Simulation summary

LAK with a full core hole on r2SCAN geometries predicts that an O atom (neighbours Zn at 1.87 Å (which has 4 O), Zn at 1.97 Å (5 O), In at 2.04 Å (6 O)) in amorphous InGaZnO4 (a-InGaZnO4) (defect-free, quenched sample 7, 1 eV broadening, energy scale calibrated to ZnO's measured peak) (remark: not checked against measurements; a learned potential made the glass) has a peak cross-section of the O K-edge absorption (1st of 4 peaks) of 0.72 Mb, a peak cross-section of the O K-edge absorption (2nd of 4 peaks) of 0.84 Mb, a peak cross-section of the O K-edge absorption (3rd of 4 peaks) of 0.86 Mb and a peak cross-section of the O K-edge absorption (4th of 4 peaks) of 0.41 Mb.